Computed values

Task: estimate the r²SCAN+rVV10 result for hexagonal YSi2(10-11) on a cubic HoS(100) substrate.
Answer: work of separation 1.25 J/m², shortest distance across 2.81 Å and contact potential 1.62 eV

Q: What does r²SCAN+rVV10 with HSE06 band edges give for cubic SrTiO3(100) covered by hexagonal LaCu2(10-11) (remark: this method failed a lab check: a barrier's change between two metals on one substrate)?
A: The electron barrier is 0.126 eV and the hole barrier is 3.21 eV.

Q: What does r²SCAN+rVV10 give for cubic Rb2Se(111) on a cubic SrN2O6(111) substrate?
A: The work of separation is 0.173 J/m², the shortest distance across is 3.01 Å and the interface dipole is -1.95 eV.

Task: estimate the r²SCAN+rVV10 with HSE06 band edges result for hexagonal CdS(10-10)/orthorhombic Ag2GeS3(110), fit 3.
Answer: valence offset (film less substrate) -0.569 eV and conduction offset (film less substrate) 0.00156 eV

Task: estimate the r²SCAN+rVV10 with HSE06 band edges result for RuAl(110) on AlF3(01−12) (rhombohedral trifluoride structure).
Answer: electron barrier 2.01 eV

Task: estimate the r²SCAN+rVV10 with HSE06 band edges result for rhombohedral Te4O9(0001) covered by hexagonal Ru(0001) (remark: this method failed a lab check: a barrier's change between two metals on one substrate).
Answer: electron barrier 0.976 eV and hole barrier 2.64 eV

Task: estimate the r²SCAN+rVV10 with HSE06 band edges result for orthorhombic LiB3O5(100)/monoclinic AlNbO4(110).
Answer: valence offset (film less substrate) -0.334 eV and conduction offset (film less substrate) 2.97 eV

Task: estimate the r²SCAN+rVV10 result for cubic PaN(100) on a TiSi2(010) (Fddd) substrate.
Answer: work of separation 2.55 J/m², shortest distance across 1.88 Å and contact potential -1.65 eV

Q: What does DFT-r2SCAN give for the amorphous SiO2/HfO2 interface modified by an oxide layer of 50 at.% Mo and 50 at.% Ta on a cation basis (remark: a learned potential made the glass)?
A: The energy per cation from its crystalline oxide is 0.048 eV.

Q: What does r²SCAN+rVV10 give for tetragonal Zr2Si(211) on a cubic Bi12GeO20(110) substrate (remark: this method failed a lab check: work of separation)?
A: The work of separation is 2.88 J/m².

Q: What does r²SCAN+rVV10 give for monoclinic HgCdO2(010) on a hexagonal MoSe2(0001) substrate?
A: The work of separation is 0.409 J/m², the shortest distance across is 3.03 Å and the interface dipole is 0.148 eV.

Q: What does r²SCAN+rVV10 give for rhombohedral Sr2NBr(0001) on a hexagonal MoTe2(0001) substrate?
A: The work of separation is 0.165 J/m², the shortest distance across is 3.74 Å and the interface dipole is -0.141 eV.